Compound & Symmetry & Case & Theory & Workfunction [eV] \\
\hline
Hf3RuPd2 & - & (110) film, about 9 Å thick, with Cu for the outermost Pd & hybrid DFT (HSE06) & 3.97 \\
MoIr₂ (100) surface & Pnma, no. 62 & 7.1 Å thin film & GAM & 4.79 \\